NbTiBa2O6 [P4/mmm], pressurized to 2.5 GPa | PBEsol | lowest zone-centre optic mode frequency (negative when imaginary) 101.3 cm-1
In2Ga2SeTe3 [Pmm2], at 4.5 GPa | r²SCAN | unit-cell parameter a 4.092 Å | b-axis length 5.868 Å | lattice parameter c 8.255 Å | density ρ 6.961 g/cm3 | average nearest-neighbor distance 2.842 Å
LiF2H [R-3m], +2% (0001) biaxial strain | PET-OMat-S (machine-learned potential) | average volume per atom 9.1 Å³/atom
ordered Sc0.5Al0.5N [P4/mmm], -1.5% (100) biaxial strain | HSE06 | calculated E_gap 1.73 eV
Pd2Au [P-3m1] | PBEsol | D(EF) 1.537 states/eV per atom | mean carrier speed at the Fermi energy 2.836 10⁵ m/s
Ag2CoSn [Pm], spins ferromagnetic | WC | net magnetic moment μ 0.35 Bohr magnetons per atom
lithium tetrafluoroborate (LiBF4) [Cmcm] | LAK (remark: doubtful: it includes the strain energy of another functional's geometry) | formation energy -3.16 eV/atom; vs observed: LiBF4 (P3121): formation enthalpy -1838.4 kJ/mol (298 K)
β-silicon nitride, pressurized to 2.5 GPa | HSE06@PBE | calculated direct band gap 6.067 eV; vs observed: Si3N4 (γ, spinel, Fd-3m) at ambient pressure: band gap 5.05 eV